First-principles data

compound	space group	system	observed	theory	result
GaBP2	No. 115	under uniaxial strain of +1% in the [001] direction	-	DFT-PBEsol	lowest q = 0 optical phonon frequency ν_opt (minus sign if imaginary) 162.2 cm-1; mean phonon thermal conductivity κ_ph at a temperature of 300 K 77.03 W m-1 K-1; lattice thermal conductivity κ_⊥ (normal to c) at 300 K 84.69 W m-1 K-1; c-axis lattice thermal conductivity at 300 K 61.70 W m-1 K-1; isotopically pure lattice thermal conductivity κ_pure at 300 K, averaged over x, y and z 84.16 W m-1 K-1
Ba4CaTe5	No. 166	-	-	DFT-HSE06	lowest q = 0 optical phonon frequency ν_opt (minus sign if imaginary) 34.72 cm-1
zircon (ZrSiO4)	-	-	electronic permittivity 3.84 (zircon, at optical frequencies, approximate), refractive index 1.923 (zircon, at 589 nm, approximate), size of the birefringence 0.06 (zircon, at 589 nm, uniaxial positive)	DFT-r2SCAN	lowest q = 0 optical phonon frequency ν_opt (minus sign if imaginary) 137.9 cm-1; mean high-frequency relative permittivity 3.877; isotropically averaged refractive index n(λ → ∞) 1.969; birefringence Δn (n_e − n_o) 0.052
MoHgInF6	No. 149	cell parameters taken from MoZnInF6	-	DFT-HSE06	lowest q = 0 optical phonon frequency ν_opt (minus sign if imaginary) -29.50 cm-1
bismuth orthoniobate	No. 15	-1% biaxial strain parallel to (001)	-	DFT-PBEsol	lowest q = 0 optical phonon frequency ν_opt (minus sign if imaginary) 80.81 cm-1
HfPdAgGa	No. 216	-	-	vdW-DF2	lowest q = 0 optical phonon frequency ν_opt (minus sign if imaginary) 91.38 cm-1
AgBiSTe	R3m	on the lattice of NaBiSTe	-	DFT-PBEsol	lowest q = 0 optical phonon frequency ν_opt (minus sign if imaginary) 44.46 cm-1
NbNi6Al	P-6m2	-	-	DFT-PBEsol	lowest q = 0 optical phonon frequency ν_opt (minus sign if imaginary) 133.4 cm-1